Computed values

crystal	space group	system	functional	calculated band-gap energy [eV]
Ga2AlP2Sb	#8	-	N12-SX	1.55
AlB7N4P4	Cm	-	rVV10	0.00
(010) WTiO4 surface	#18	9.9 Å film	HSEsol	1.29
TaNbMoP3	Amm2	(010) surface, 6.5 Å film	PBEsol	0.00
Mg3Y3CuGe2	P-62m	(10-10) surface, 6.2 Å film	r²SCAN	0.00
HfSn2S2TeSe3	Cm	-	LDA	0.00
(010) Cs2Zn2STe2 surface	#12	11.0 Å film	LDA	1.77
(010) Pd5Au surface	#12	8.3 Å film	r²SCAN	0.00
GaAlS2Se	Cm	(010) surface, 7.5 Å film	HISS	3.42
RbBaBr3	#59	-	PBEsol	4.13
(100) HfAg3 surface	#129	6.4 Å film	HSE06	0.00
VNbO4	#12	-	LDA	0.00